Computed values

The band of the rock of CH3 bonded to C (the lower in wavenumber of 2 such; 2 modes per cell) at the reacting site after the step O-H* + Hf(MeCp)2Me(OMe) → O-Hf(MeCp)2Me* + MeOH on α-cristobalite SiO₂(101) slab bearing 4.9 single silanols (≡Si-OH) per square nanometer of surface (cell covering 1.6 square nanometres) was studied in DFT (PBEsol) (remark: not checked against measurements; the product may have lower forms), where its infrared band strength per cell for out-of-plane polarisation equals 2.2 km/mol.